an O vacancy in amorphous InGaZnO4 of low density (5.24 g/cm³), 168-atom sample no. 4
functional: HSE06
remark: a learned potential made the glass; not checked against measurements
long-range migration barrier from the deepest site (charge +2): 1.77 eV